Compound & Symmetry & Functional & Result \\
\hline
CoPtZn6 & Fmmm & DFT-r2SCAN & per-atom electron population of the occupied Co(3d) states 8.0; band center ε_3d − E_F of occupied Co states -2.16 eV; per-atom electron population of the occupied Pt(5d) states 9.4; band center ε_5d − E_F of occupied Pt states -3.76 eV; per-atom electron population of the occupied Zn(3d) states 10; band center ε_3d − E_F of occupied Zn states -7.78 eV \\
Ca3Cu4Si4 & Immm & DFT-r2SCAN & ε_2^inter(0.5 eV) 43; ε_2^inter(0.75 eV) 26; ε_2^inter(1 eV) 20; ε_2^inter(1.25 eV) 14; ε_2^inter(1.5 eV) 10; ε_2^inter(2 eV) 9.4 \\
TlRuBrCl6 & P1 & r2SCAN+rVV10 & n-type DOS effective mass 10 m_e; CB effective density of states at 300 K 8.4e+20 cm⁻³; E(next same-spin CB) − E(lowest CB) 0.00 eV; effective mass of holes 4.4 m_e; hole density-of-states effective mass 6.0 m_e; effective density of states in the valence band at 300 K 3.7e+20 cm⁻³ \\
Sc3Se4 & Cmmm & DFT-r2SCAN & bare conduction-electron plasma energy E_p 3.40 eV; minimum principal-axis bare plasma energy ħω_p,min 3.12 eV; lowest volume plasmon energy E_p 1.19 eV; spectral width of the transmission window above the plasmon 0.02 eV; opaque-surface solar absorptance α_sol 69 %; fraction of daylight transmitted by a 10-nm-thick film 66 % \\
NiP2O7 & P-1 & r2SCAN+U & m_e* 0.91 m_e \\
PtTiSe4 & P2/m & DFT-r2SCAN & r2SCAN E_g w/o SOC 0.11 eV \\
RbTl3I4 & Cmmm & r2SCAN+SOC & spin splitting ΔE_VB 0.00 meV; valence-band spin-splitting constant 0.00 eV Å; conduction-electron spin splitting 0.00 meV; spin-splitting coefficient α_CB 0.00 eV Å \\
BaSrNb2O6 & P4/mmm & DFT-r2SCAN & compression modulus 187 GPa \\